Computed values

## CaAg2Sn3 (Immm)
r²SCAN results
interband ε2 (0.5 eV): 128
interband ε2 (0.75 eV): 67
interband ε2 (1 eV): 49
interband ε2 (1.25 eV): 36
interband ε2 (1.5 eV): 30
interband ε2 (2 eV): 17

## WRhIr2 (Amm2)
r²SCAN results
interband ε2 (0.5 eV): 62
interband ε2 (0.75 eV): 44
interband ε2 (1 eV): 36
interband ε2 (1.25 eV): 33
interband ε2 (1.5 eV): 29
interband ε2 (2 eV): 35

## Y2PtGa (P21/m)
r²SCAN results
interband ε2 (0.5 eV): 50
interband ε2 (0.75 eV): 51
interband ε2 (1 eV): 43
interband ε2 (1.25 eV): 28
interband ε2 (1.5 eV): 19
interband ε2 (2 eV): 15

## Y4PtAsS2 (P2/m)
r²SCAN results
interband ε2 (0.5 eV): 48
interband ε2 (0.75 eV): 27
interband ε2 (1 eV): 14
interband ε2 (1.25 eV): 7.1
interband ε2 (1.5 eV): 6.3
interband ε2 (2 eV): 4.1